Relaxed structures from a DFT study of an O vacancy holding one H in amorphous In-Sn oxide (In:Sn = 1:1)

They can include metastable forms and reference structures, such as a clean host or a free molecule. Learned potentials proposed many of the starting structures, and made any amorphous part.

A periodic cell (In28O98Sn28), relaxed in r2SCAN:
154
Lattice="12.5843 0 0 0 12.5843 0 0 0 12.5843" pbc="T T T"
Sn 2.766 5.162 0.12
O 10.126 11.626 0.131
O 6.997 4.521 0.213
Sn 10.516 7.361 0.205
O 8.578 1.838 0.295
In 11.946 10.529 0.367
In 8.985 4.023 0.753
Sn 10.474 0.889 0.942
O 11.796 3.139 0.944
O 2.12 3.375 0.968
In 8.612 10.541 1.038
O 5.089 2.829 1.097
O 6.539 7.331 1.094
In 4.513 7.796 1.123
Sn 6.609 1.375 1.165
O 1.188 10.131 1.25
O 12.333 0.107 1.274
O 9.891 5.819 1.348
O 1.267 5.881 1.289
O 9.11 8.465 1.265
O 4.702 10.983 1.458
O 2.401 0.228 1.57
O 11.771 8.212 1.573
O 7.367 12.164 1.559
O 4.226 5.591 1.739
In 3.408 1.996 1.861
Sn 6.023 4.456 2.001
Sn 2.876 10.71 2.147
Sn 0.54 4.077 2.176
In 1.113 7.892 2.285
O 3.1 8.687 2.263
O 7.109 9.689 2.351
O 7.221 2.81 2.51
O 9.762 3.558 2.616
Sn 7.755 7.782 2.693
O 10.13 10.702 2.693
O 9.789 0.877 2.796
O 5.448 0.758 2.926
O 7.355 5.7 2.997
Sn 6.2 11.347 3.038
In 0.669 0.219 3.152
O 0.576 2.305 3.431
O 12.095 5.24 3.399
Sn 10.146 5.352 3.393
In 10.745 8.857 3.363
O 2.208 4.273 3.535
O 9.534 7.245 3.697
Sn 3.542 5.704 3.839
O 2.172 11.45 3.833
O 3.251 1.88 3.926
O 5.118 4.149 3.893
O 0.119 9.201 3.919
In 8.674 2.489 4.048
O 1.883 6.883 3.954
O 4.906 7.087 4.059
O 4.788 10.443 4.188
Sn 9.937 12.005 4.23
O 7.737 11.729 4.431
Sn 5.124 2.064 4.588
O 7.227 8.081 4.618
O 11.982 12.512 4.759
Sn 1.805 2.876 4.922
In 6.58 6.071 4.946
O 9.216 4.428 4.987
O 9.523 1.073 5.371
O 6.931 1.917 5.375
In 5.426 8.841 5.437
O 10.465 10.262 5.354
O 11.778 6.947 5.463
In 3.26 11.183 5.628
O 4.642 0.271 5.728
Sn 1.098 6.292 5.709
Sn 12.552 9.575 5.843
O 0.691 4.232 5.885
O 3.081 5.612 5.908
O 1.937 1.351 6.289
O 1.159 11.1 6.336
In 6.825 12.398 6.258
O 4.367 2.869 6.411
O 6.855 4.691 6.403
O 1.336 8.197 6.434
Sn 0.222 0.297 6.752
O 9.003 6.875 6.777
O 5.803 7.108 6.776
O 3.776 9.422 6.772
O 6.217 10.458 6.825
Sn 8.792 4.792 6.949
O 11.745 2.117 7.018
Sn 9.773 1.257 7.337
Sn 10.974 6.918 7.257
O 10.727 4.866 7.413
In 9.738 10.47 7.357
O 11.058 12.184 7.434
Sn 3.818 1.213 7.465
In 4.364 5.71 7.54
O 11.357 8.955 7.452
O 8.536 2.862 7.558
In 6.378 3.028 7.56
O 8.466 12.218 7.578
Sn 12.514 3.846 7.745
O 0.403 5.992 7.883
O 5.901 1.033 7.974
O 3.477 11.856 7.953
In 7.403 7.527 8.151
In 2.109 8.503 8.304
O 1.812 3.478 8.397
Sn 4.945 10.231 8.359
O 8.458 9.309 8.504
O 0.75 0.353 8.745
O 5.253 4.338 8.793
O 0.679 10.084 8.813
O 8.136 5.541 8.864
O 3.244 6.814 8.869
O 5.881 8.6 9.164
O 10.207 1.527 9.264
O 10.92 7.166 9.284
O 3.826 1.716 9.46
O 3.391 9.634 9.59
O 10.419 10.716 9.593
In 2.042 11.453 9.602
O 11.848 4.236 9.663
Sn 11.746 9.129 9.726
In 11.534 12.54 9.837
In 8.115 10.829 9.913
O 5.806 11.318 9.898
Sn 0.241 6.049 10.044
In 5.928 0.903 10.112
O 0.847 7.894 10.056
Sn 2.588 3.145 10.167
In 9.697 5.596 10.222
O 7.076 2.729 10.264
In 4.306 7.756 10.412
O 7.993 0.201 10.521
Sn 8.929 1.931 10.787
In 6.035 4.495 10.807
O 6.08 6.58 10.854
O 1.466 4.791 11.071
O 1.214 2.043 11.161
O 0.223 11.561 11.225
O 9.641 3.794 11.302
O 3.96 4.077 11.362
O 3.03 11.903 11.377
In 12.039 3.276 11.518
O 8.885 7.064 11.502
O 10.916 1.389 11.603
O 11.461 5.967 11.591
O 11.241 8.968 11.675
O 7.789 9.851 11.729
Sn 7.122 7.976 11.861
In 4.915 11.123 11.923
O 5.186 8.995 12.002
O 3.341 6.981 12.133
O 5.589 0.58 12.167
In 1.414 0.319 12.32

A periodic cell (HIn28O97Sn28, charge +1), relaxed in r2SCAN:
154
Lattice="12.5843 0 0 0 12.5843 0 0 0 12.5843" pbc="T T T"
Sn 2.765 5.132 0.114
O 10.141 11.635 0.087
O 7.029 4.546 0.214
Sn 10.509 7.405 0.162
O 8.586 1.851 0.284
In 11.944 10.482 0.348
In 9.038 4.061 0.731
Sn 10.461 0.901 0.937
O 11.747 3.173 0.934
O 1.338 10.597 0.928
O 2.091 3.373 0.962
In 8.616 10.571 1.019
O 5.112 2.85 1.08
O 6.521 7.38 1.111
In 4.46 7.791 1.142
Sn 6.621 1.386 1.16
O 12.308 0.166 1.273
O 1.242 5.834 1.271
O 9.909 5.881 1.348
O 9.198 8.517 1.332
O 11.875 8.358 1.433
O 4.709 10.929 1.465
O 7.372 12.174 1.558
O 2.453 0.299 1.654
O 4.224 5.583 1.744
In 3.423 2.063 1.87
Sn 6.05 4.471 1.992
Sn 0.514 4.052 2.185
O 2.913 8.67 2.153
Sn 2.879 10.7 2.161
In 1.033 7.659 2.377
O 7.16 9.716 2.37
O 7.226 2.821 2.51
O 9.768 3.611 2.617
Sn 7.758 7.802 2.697
O 10.17 10.779 2.663
O 9.748 0.913 2.785
O 5.466 0.761 2.928
O 7.373 5.722 2.998
Sn 6.204 11.353 3.035
In 0.69 0.241 3.122
In 10.72 8.899 3.234
O 12.107 5.344 3.333
O 0.545 2.324 3.449
Sn 10.147 5.396 3.399
O 2.203 4.257 3.537
O 9.554 7.29 3.716
O 2.118 11.389 3.838
O 3.258 1.882 3.94
O 5.136 4.137 3.887
Sn 3.574 5.652 3.868
O 0.091 9.125 3.864
In 8.673 2.525 4.03
O 1.93 6.844 4.032
O 4.899 7.085 4.054
O 4.779 10.433 4.17
Sn 9.928 12.046 4.214
O 7.751 11.742 4.436
Sn 5.136 2.045 4.589
O 7.227 8.093 4.622
O 11.975 12.545 4.725
Sn 1.806 2.857 4.933
In 6.589 6.086 4.947
O 9.215 4.459 4.992
O 9.564 1.134 5.351
O 6.943 1.918 5.386
In 5.432 8.849 5.439
O 10.481 10.326 5.363
O 11.827 6.932 5.488
In 3.234 11.169 5.622
O 4.645 0.245 5.72
Sn 1.138 6.242 5.781
Sn 12.555 9.482 5.798
O 0.678 4.195 5.905
O 3.11 5.537 5.938
O 1.9 1.303 6.278
O 1.107 11.051 6.296
In 6.841 12.395 6.263
O 4.366 2.84 6.413
O 6.838 4.694 6.402
O 1.373 8.168 6.433
Sn 0.172 0.251 6.701
O 9.003 6.889 6.778
O 5.809 7.119 6.779
O 3.798 9.427 6.768
O 6.258 10.458 6.853
O 11.71 2.085 7.027
Sn 8.771 4.816 6.953
H 11.096 12.206 7.198
Sn 9.753 1.349 7.305
Sn 10.973 6.886 7.255
In 9.679 10.372 7.305
Sn 3.822 1.182 7.45
O 10.715 4.841 7.421
O 11.346 8.932 7.414
O 8.616 12.215 7.475
O 8.514 2.893 7.589
In 6.354 3.02 7.558
In 4.396 5.709 7.559
Sn 12.505 3.814 7.774
O 0.42 5.949 7.9
O 3.446 11.841 7.937
O 5.93 1.001 7.961
In 7.389 7.516 8.174
In 2.126 8.491 8.305
O 1.778 3.377 8.429
Sn 4.953 10.222 8.368
O 8.459 9.288 8.55
O 0.614 0.274 8.695
O 5.268 4.33 8.802
O 0.702 10.049 8.756
O 8.13 5.556 8.865
O 3.237 6.795 8.868
O 10.196 1.47 9.23
O 5.88 8.588 9.189
O 10.924 7.162 9.266
O 3.857 1.696 9.436
O 10.476 10.796 9.389
O 3.394 9.627 9.587
In 2.009 11.448 9.58
O 11.838 4.218 9.684
Sn 11.756 9.144 9.673
In 8.125 10.823 9.937
O 5.829 11.303 9.896
In 11.523 0.004 9.979
In 5.918 0.886 10.113
Sn 0.24 6.037 10.058
O 0.839 7.886 10.058
Sn 2.577 3.053 10.197
In 9.688 5.614 10.227
O 7.057 2.712 10.266
In 4.277 7.743 10.418
O 8.009 0.201 10.489
Sn 8.917 1.949 10.773
In 6.023 4.474 10.825
O 6.044 6.557 10.859
O 1.434 4.732 11.09
O 1.236 1.914 11.195
O 0.218 11.494 11.179
O 9.615 3.807 11.275
O 3.086 11.941 11.289
O 3.943 4.036 11.358
In 12.133 3.234 11.528
O 8.851 7.079 11.516
O 10.901 1.415 11.586
O 11.447 6 11.585
O 11.135 9.022 11.582
O 7.776 9.841 11.744
Sn 7.067 7.972 11.845
In 4.91 11.111 11.923
O 5.152 8.979 12.005
O 3.324 6.949 12.133
O 5.606 0.564 12.173
In 1.471 0.116 12.407

A periodic cell (HIn28O97Sn28, charge +1), relaxed in HSE06:
154
Lattice="12.5843 0 0 0 12.5843 0 0 0 12.5843" pbc="T T T"
Sn 2.773 5.141 0.106
O 10.138 11.591 0.127
O 7.002 4.537 0.224
Sn 10.504 7.4 0.168
O 8.574 1.826 0.283
In 11.948 10.466 0.313
In 9.011 4.062 0.712
Sn 10.426 0.853 0.934
O 11.786 3.235 0.92
O 1.308 10.617 0.944
O 2.12 3.403 0.975
In 8.598 10.553 1.042
O 5.103 2.82 1.098
O 6.506 7.408 1.119
In 4.446 7.791 1.124
Sn 6.606 1.369 1.166
O 12.289 0.192 1.273
O 1.272 5.851 1.278
O 9.891 5.875 1.332
O 9.186 8.507 1.328
O 11.868 8.343 1.447
O 4.684 10.937 1.464
O 2.435 0.313 1.641
O 7.357 12.163 1.559
O 4.229 5.584 1.751
In 3.405 2.067 1.88
Sn 6.035 4.449 2
O 2.898 8.678 2.123
Sn 2.862 10.704 2.146
Sn 0.535 4.073 2.173
In 1.031 7.651 2.397
O 7.159 9.713 2.387
O 7.211 2.801 2.509
O 9.734 3.613 2.586
Sn 7.755 7.795 2.696
O 10.123 10.757 2.716
O 9.749 0.897 2.784
O 5.47 0.745 2.943
O 7.34 5.726 2.99
Sn 6.209 11.351 3.046
In 0.677 0.249 3.108
In 10.719 8.891 3.233
O 12.095 5.339 3.304
O 0.564 2.332 3.426
Sn 10.146 5.382 3.371
O 2.194 4.267 3.558
O 9.556 7.276 3.687
O 2.124 11.398 3.821
O 3.258 1.897 3.941
O 5.118 4.117 3.876
Sn 3.575 5.643 3.876
O 0.068 9.098 3.9
In 8.674 2.525 4.015
O 1.934 6.836 4.043
O 4.885 7.07 4.09
O 4.801 10.433 4.177
Sn 9.927 12.052 4.236
O 7.746 11.756 4.442
Sn 5.13 2.029 4.588
O 7.219 8.086 4.607
O 11.983 12.573 4.721
Sn 1.79 2.851 4.924
In 6.582 6.097 4.939
O 9.248 4.451 4.976
O 9.575 1.157 5.343
O 6.932 1.915 5.379
In 5.444 8.857 5.443
O 10.505 10.373 5.409
O 11.855 6.893 5.514
In 3.24 11.17 5.604
O 4.635 0.241 5.726
Sn 1.159 6.24 5.798
Sn 12.562 9.486 5.821
O 0.71 4.195 5.927
O 3.124 5.553 5.953
O 1.894 1.32 6.279
O 1.105 11.059 6.287
In 6.848 12.4 6.266
O 4.38 2.821 6.411
O 6.873 4.704 6.367
O 1.37 8.164 6.46
Sn 0.177 0.26 6.694
O 3.811 9.448 6.746
O 9.032 6.891 6.766
O 5.836 7.129 6.782
Sn 8.792 4.829 6.931
O 6.25 10.481 6.862
O 11.713 2.091 7.052
H 11.107 12.231 7.201
Sn 9.756 1.376 7.299
Sn 10.989 6.877 7.259
In 9.709 10.403 7.337
O 10.722 4.84 7.433
O 11.357 8.921 7.409
O 8.64 12.242 7.44
Sn 3.839 1.178 7.453
In 6.358 3.031 7.509
O 8.517 2.912 7.57
In 4.419 5.738 7.56
Sn 12.51 3.82 7.782
O 0.424 5.931 7.928
O 3.45 11.852 7.949
O 5.937 1.021 7.96
In 7.416 7.533 8.158
In 2.117 8.473 8.331
Sn 4.944 10.224 8.357
O 1.759 3.37 8.459
O 8.45 9.323 8.535
O 0.605 0.252 8.688
O 5.318 4.355 8.773
O 8.163 5.59 8.841
O 0.711 10.028 8.785
O 3.274 6.815 8.867
O 10.176 1.455 9.233
O 5.893 8.6 9.169
O 10.918 7.166 9.258
O 3.859 1.712 9.428
O 10.501 10.771 9.389
O 3.4 9.622 9.567
In 2.008 11.447 9.567
O 11.846 4.2 9.701
Sn 11.758 9.118 9.667
In 8.06 10.803 9.944
O 5.81 11.305 9.894
In 11.511 12.578 9.953
In 5.927 0.889 10.107
Sn 0.229 6.015 10.07
O 0.826 7.856 10.051
Sn 2.575 3.051 10.203
In 9.678 5.62 10.235
O 7.054 2.704 10.302
In 4.311 7.756 10.409
O 8.011 0.189 10.461
Sn 8.908 1.937 10.781
In 6.015 4.472 10.816
O 6.062 6.56 10.864
O 1.443 4.743 11.093
O 1.251 1.923 11.213
O 0.196 11.522 11.184
O 9.583 3.804 11.268
O 3.94 4.04 11.343
O 3.053 11.917 11.291
In 12.135 3.206 11.529
O 8.85 7.082 11.523
O 10.879 1.403 11.599
O 11.426 6.014 11.572
O 11.163 8.998 11.581
O 7.784 9.819 11.749
Sn 7.072 7.963 11.863
In 4.883 11.119 11.923
O 5.155 8.988 12
O 3.358 6.937 12.115
O 5.621 0.547 12.162
In 1.452 0.118 12.406

A periodic cell (In28O98Sn28), relaxed in HSE06:
154
Lattice="12.5843 0 0 0 12.5843 0 0 0 12.5843" pbc="T T T"
Sn 2.776 5.166 0.114
O 6.972 4.515 0.227
Sn 10.516 7.363 0.214
O 10.108 11.594 0.156
O 8.552 1.823 0.295
In 11.945 10.546 0.322
In 8.962 4.03 0.733
Sn 10.425 0.848 0.941
O 11.83 3.22 0.933
O 2.145 3.406 0.981
O 5.081 2.801 1.114
O 6.527 7.367 1.104
In 4.498 7.796 1.113
In 8.593 10.525 1.06
Sn 6.592 1.36 1.171
O 1.153 10.201 1.243
O 12.303 0.137 1.269
O 9.871 5.82 1.335
O 1.298 5.891 1.297
O 9.118 8.464 1.283
O 4.672 10.98 1.455
O 2.384 0.251 1.555
O 11.781 8.183 1.583
O 7.348 12.152 1.559
O 4.232 5.589 1.75
In 3.387 2.008 1.873
Sn 6.012 4.434 2.012
Sn 2.847 10.718 2.124
Sn 0.559 4.1 2.17
O 3.055 8.694 2.208
In 1.102 7.85 2.321
O 7.113 9.688 2.371
O 7.199 2.788 2.519
O 9.721 3.564 2.588
Sn 7.755 7.777 2.695
O 10.099 10.697 2.728
O 9.78 0.866 2.796
O 5.449 0.74 2.94
O 7.325 5.705 2.991
Sn 6.199 11.343 3.046
In 0.65 0.223 3.134
In 10.742 8.857 3.345
O 0.595 2.308 3.411
O 12.082 5.235 3.377
Sn 10.144 5.341 3.365
O 2.199 4.279 3.557
O 9.542 7.236 3.677
O 2.175 11.462 3.812
O 3.254 1.897 3.929
O 5.104 4.129 3.886
Sn 3.55 5.687 3.854
O 0.1 9.166 3.942
In 8.672 2.491 4.039
O 1.897 6.869 3.981
O 4.892 7.074 4.091
O 4.805 10.438 4.192
Sn 9.932 12.01 4.246
O 7.729 11.741 4.433
Sn 5.121 2.045 4.587
O 7.22 8.074 4.605
O 11.984 12.541 4.753
Sn 1.789 2.867 4.915
In 6.578 6.083 4.94
O 9.248 4.422 4.973
O 9.536 1.091 5.363
O 6.922 1.913 5.37
In 5.439 8.849 5.443
O 10.482 10.296 5.379
O 11.821 6.929 5.498
In 3.26 11.177 5.608
O 4.634 0.262 5.733
Sn 1.129 6.287 5.742
O 0.722 4.231 5.908
O 3.102 5.616 5.929
Sn 12.556 9.553 5.856
O 1.931 1.36 6.286
O 1.145 11.095 6.317
In 6.829 12.396 6.258
O 4.385 2.844 6.409
O 6.891 4.7 6.373
O 1.346 8.192 6.467
Sn 0.223 0.298 6.736
O 9.034 6.877 6.767
O 5.832 7.118 6.778
O 3.792 9.442 6.754
O 6.216 10.47 6.833
Sn 8.814 4.802 6.932
O 11.75 2.119 7.037
Sn 9.776 1.273 7.332
Sn 10.989 6.91 7.265
O 10.738 4.866 7.421
O 11.365 8.949 7.447
In 9.754 10.488 7.368
O 11.066 12.206 7.444
Sn 3.834 1.205 7.466
O 8.543 2.877 7.543
In 6.383 3.034 7.513
In 4.393 5.742 7.549
O 8.487 12.238 7.535
Sn 12.515 3.846 7.754
O 0.407 5.975 7.913
O 5.907 1.049 7.974
O 3.485 11.862 7.96
In 7.432 7.543 8.136
In 2.102 8.492 8.336
O 1.788 3.471 8.427
Sn 4.948 10.228 8.352
O 8.453 9.338 8.491
O 0.751 0.331 8.726
O 5.306 4.362 8.766
O 8.174 5.576 8.842
O 0.685 10.066 8.847
O 3.277 6.835 8.87
O 5.893 8.6 9.148
O 10.193 1.508 9.271
O 10.914 7.175 9.277
O 3.823 1.732 9.446
O 3.4 9.631 9.572
O 10.433 10.694 9.587
In 2.048 11.455 9.582
O 11.854 4.223 9.681
Sn 11.745 9.107 9.726
In 11.53 12.526 9.786
In 8.105 10.808 9.933
O 5.797 11.312 9.899
In 5.948 0.894 10.103
Sn 0.233 6.029 10.057
O 0.832 7.867 10.053
Sn 2.578 3.136 10.175
In 9.687 5.611 10.236
O 7.073 2.717 10.3
In 4.337 7.765 10.406
O 8.004 0.19 10.489
Sn 8.922 1.923 10.796
In 6.022 4.486 10.804
O 6.093 6.574 10.863
O 1.479 4.803 11.074
O 1.22 2.049 11.183
O 0.192 11.601 11.215
O 9.612 3.798 11.295
O 3.954 4.072 11.348
O 3.001 11.884 11.37
In 12.03 3.253 11.522
O 8.883 7.073 11.518
O 10.878 1.401 11.632
O 11.442 5.989 11.579
O 11.257 8.962 11.678
O 7.799 9.825 11.737
Sn 7.118 7.966 11.874
In 4.889 11.129 11.919
O 5.186 9.001 11.998
O 3.378 6.962 12.12
O 5.606 0.561 12.155
In 1.401 0.314 12.316

A periodic cell (HIn28O97Sn28, net moment 1 μB), relaxed in r2SCAN:
154
Lattice="12.5843 0 0 0 12.5843 0 0 0 12.5843" pbc="T T T"
Sn 2.752 5.119 0.129
O 10.116 11.622 0.141
O 7.008 4.57 0.212
Sn 10.481 7.407 0.179
O 8.565 1.85 0.3
In 11.909 10.452 0.361
In 8.983 4.047 0.773
O 1.316 10.564 0.895
Sn 10.44 0.893 0.967
O 5.088 2.893 1.034
O 11.759 3.125 0.993
O 2.099 3.364 1.006
In 8.551 10.589 1.023
Sn 6.589 1.42 1.116
O 6.492 7.373 1.115
In 4.445 7.798 1.145
O 9.062 8.515 1.204
O 12.256 0.117 1.334
O 1.225 5.808 1.292
O 9.846 5.881 1.348
O 4.602 10.955 1.447
O 11.799 8.372 1.467
O 7.259 12.175 1.485
O 2.378 0.293 1.677
In 3.448 1.999 1.848
O 4.197 5.594 1.768
Sn 6.017 4.495 1.984
Sn 0.515 4.029 2.243
O 2.885 8.632 2.158
Sn 2.794 10.655 2.195
In 1.006 7.593 2.415
O 7.069 9.741 2.354
O 7.209 2.849 2.473
O 9.759 3.619 2.652
Sn 7.758 7.848 2.671
O 5.339 0.834 2.829
O 9.657 0.933 2.784
O 10.005 10.735 2.771
O 7.357 5.745 2.985
Sn 6.054 11.384 2.964
In 0.627 0.242 3.178
O 12.078 5.367 3.339
Sn 10.113 5.431 3.378
In 10.818 8.958 3.394
O 0.48 2.312 3.529
O 2.174 4.238 3.597
O 9.571 7.339 3.654
O 0.291 9.07 3.795
O 3.198 1.842 3.926
O 5.106 4.101 3.864
Sn 3.589 5.619 3.897
O 2.069 11.42 3.856
In 8.586 2.606 4.051
O 1.946 6.787 4.087
O 4.909 7.066 4.099
O 4.667 10.406 4.129
Sn 9.764 12.117 4.227
O 7.433 12.001 4.314
Sn 5.073 2.016 4.571
O 7.248 8.148 4.6
O 11.84 12.465 4.76
In 6.646 6.141 4.941
Sn 1.805 2.812 4.977
O 9.099 4.568 4.981
O 9.465 1.253 5.369
O 6.86 2.031 5.418
In 5.439 8.887 5.42
O 10.846 9.797 5.413
H 9.121 11.148 5.54
O 11.965 7.014 5.575
In 3.212 11.165 5.633
O 4.626 0.236 5.72
Sn 0.139 9.253 5.796
Sn 1.229 6.16 5.87
O 0.689 4.149 5.957
O 3.187 5.481 5.983
O 1.86 1.213 6.275
O 1.132 10.947 6.3
In 6.848 12.417 6.285
O 4.255 2.82 6.384
O 6.784 4.784 6.441
O 1.573 8.065 6.512
Sn 0.145 0.14 6.692
O 9.067 6.917 6.792
O 5.876 7.211 6.786
O 3.846 9.45 6.787
O 6.29 10.481 6.852
O 11.677 2.015 7.034
Sn 8.747 4.865 6.976
In 9.818 10.352 7.205
Sn 9.698 1.425 7.331
O 10.723 4.801 7.348
Sn 11.027 6.854 7.317
Sn 3.785 1.172 7.456
In 6.298 3.037 7.474
O 8.457 2.957 7.617
In 4.507 5.778 7.564
O 11.482 8.833 7.642
O 8.656 12.264 7.572
Sn 12.475 3.755 7.813
O 5.913 1.026 7.946
O 0.437 5.883 7.944
O 3.447 11.84 7.96
In 7.455 7.586 8.175
O 1.737 3.275 8.449
In 2.16 8.476 8.419
Sn 4.984 10.225 8.371
O 8.542 9.342 8.473
O 0.567 0.244 8.687
O 5.268 4.319 8.797
O 0.8 10.054 8.838
O 8.121 5.596 8.864
O 3.32 6.796 8.899
O 5.957 8.628 9.224
O 10.194 1.548 9.256
O 10.935 7.003 9.338
O 10.531 10.846 9.323
O 3.841 1.686 9.445
O 3.462 9.633 9.635
In 2.04 11.486 9.603
O 11.799 4.179 9.713
Sn 11.798 9.171 9.683
In 8.156 10.864 9.854
O 5.833 11.341 9.877
In 11.503 0.042 10
In 5.913 0.913 10.1
Sn 0.176 6.017 10.104
O 0.832 7.852 10.087
Sn 2.552 3.032 10.22
O 7.048 2.724 10.324
In 9.65 5.577 10.268
In 4.338 7.753 10.45
O 8.006 0.212 10.513
Sn 8.902 1.959 10.799
In 6.003 4.491 10.823
O 6.076 6.575 10.889
O 1.404 4.706 11.111
O 1.205 1.894 11.217
O 0.168 11.505 11.206
O 9.606 3.803 11.331
O 3.921 4.042 11.348
O 3.066 11.962 11.317
O 8.855 7.084 11.493
O 10.882 1.413 11.623
In 12.116 3.242 11.582
O 11.124 9.012 11.563
O 11.452 5.959 11.681
O 7.777 9.885 11.679
Sn 7.106 8.009 11.878
In 4.902 11.127 11.907
O 5.166 9.004 12.034
O 5.545 0.599 12.147
O 3.332 6.931 12.136
In 1.427 0.092 12.438

A periodic cell (HIn28O97Sn28, net moment 1 μB), relaxed in HSE06:
154
Lattice="12.5843 0 0 0 12.5843 0 0 0 12.5843" pbc="T T T"
Sn 2.752 5.128 0.122
O 6.98 4.562 0.221
Sn 10.474 7.406 0.193
O 10.095 11.587 0.159
O 8.545 1.829 0.283
In 11.897 10.445 0.359
In 8.96 4.048 0.745
Sn 10.398 0.852 0.941
O 1.281 10.592 0.931
O 5.078 2.867 1.041
O 11.791 3.198 0.976
O 2.122 3.399 1.023
Sn 6.569 1.405 1.119
O 6.463 7.396 1.139
In 4.42 7.791 1.126
In 8.535 10.575 1.054
O 9.009 8.494 1.176
O 12.231 0.15 1.318
O 1.252 5.834 1.305
O 9.814 5.88 1.334
O 4.585 10.963 1.448
O 11.772 8.371 1.493
O 7.241 12.168 1.492
O 2.361 0.319 1.658
O 4.195 5.589 1.773
In 3.431 2.012 1.865
Sn 6 4.475 1.989
O 2.865 8.638 2.131
Sn 0.526 4.06 2.231
Sn 2.787 10.654 2.186
In 0.992 7.592 2.445
O 7.077 9.745 2.384
O 7.188 2.83 2.469
O 9.718 3.626 2.615
Sn 7.746 7.842 2.677
O 5.324 0.827 2.837
O 9.652 0.926 2.76
O 10.02 10.727 2.785
O 7.325 5.743 2.983
Sn 6.048 11.385 2.976
In 0.625 0.25 3.141
Sn 10.101 5.425 3.345
O 12.057 5.373 3.311
In 10.814 8.966 3.444
O 0.484 2.319 3.498
O 2.151 4.248 3.617
O 9.569 7.339 3.621
O 0.277 9.042 3.838
O 2.077 11.435 3.833
O 3.196 1.873 3.937
O 5.084 4.087 3.853
Sn 3.579 5.607 3.901
In 8.58 2.617 4.035
O 1.944 6.778 4.106
O 4.883 7.05 4.127
O 4.671 10.399 4.123
Sn 9.812 12.148 4.218
O 7.407 12 4.32
Sn 5.068 2.005 4.575
O 7.229 8.127 4.593
O 11.866 12.478 4.729
In 6.615 6.138 4.931
Sn 1.765 2.802 4.964
O 9.144 4.564 4.962
O 9.504 1.3 5.34
O 6.857 2.028 5.399
In 5.445 8.891 5.418
O 10.863 9.789 5.469
H 9.177 11.18 5.493
O 11.999 7.014 5.617
In 3.213 11.162 5.611
O 4.609 0.234 5.719
Sn 0.152 9.236 5.834
Sn 1.252 6.161 5.898
O 0.713 4.155 5.979
O 3.198 5.487 5.997
O 1.849 1.23 6.277
O 1.141 10.941 6.294
In 6.86 12.415 6.278
O 4.294 2.805 6.396
O 6.828 4.78 6.403
O 1.585 8.058 6.56
Sn 0.148 0.132 6.691
O 9.103 6.922 6.784
O 5.891 7.207 6.786
O 3.866 9.472 6.754
Sn 8.772 4.879 6.95
O 6.287 10.498 6.856
O 11.688 2.026 7.062
In 9.86 10.388 7.241
Sn 9.714 1.45 7.306
Sn 11.044 6.846 7.338
In 6.314 3.047 7.446
O 10.736 4.804 7.359
Sn 3.81 1.168 7.452
O 8.698 12.286 7.502
O 8.473 2.973 7.592
In 4.517 5.797 7.569
O 11.506 8.814 7.678
Sn 12.482 3.762 7.826
O 5.928 1.036 7.936
O 0.442 5.87 7.973
O 3.456 11.851 7.969
In 7.48 7.603 8.148
Sn 4.979 10.22 8.352
O 1.725 3.281 8.479
In 2.14 8.442 8.478
O 8.534 9.377 8.451
O 0.567 0.221 8.691
O 5.32 4.347 8.774
O 8.149 5.627 8.832
O 3.356 6.806 8.914
O 0.814 10.034 8.889
O 10.172 1.522 9.248
O 5.971 8.633 9.191
O 10.932 6.981 9.347
O 10.546 10.822 9.338
O 3.849 1.701 9.431
O 3.474 9.62 9.611
In 2.05 11.488 9.583
O 11.807 4.157 9.732
Sn 11.804 9.159 9.701
In 8.101 10.831 9.872
O 5.817 11.332 9.872
In 11.493 0.03 9.979
In 5.924 0.904 10.086
Sn 0.149 5.996 10.127
O 0.811 7.821 10.103
Sn 2.558 3.03 10.223
O 7.037 2.714 10.337
In 9.629 5.585 10.274
In 4.39 7.764 10.441
O 8.009 0.201 10.463
Sn 8.89 1.949 10.787
In 5.996 4.491 10.818
O 6.105 6.581 10.909
O 1.406 4.714 11.12
O 1.235 1.901 11.236
O 0.133 11.525 11.225
O 9.556 3.803 11.311
O 3.915 4.048 11.335
O 3.039 11.928 11.318
O 8.859 7.091 11.495
O 10.862 1.415 11.624
In 12.14 3.214 11.584
O 11.145 8.995 11.576
O 11.43 5.968 11.687
O 7.768 9.871 11.694
Sn 7.123 7.998 11.924
In 4.883 11.128 11.906
O 5.168 9.01 12.036
O 5.565 0.576 12.129
O 3.363 6.915 12.114
In 1.414 0.083 12.433
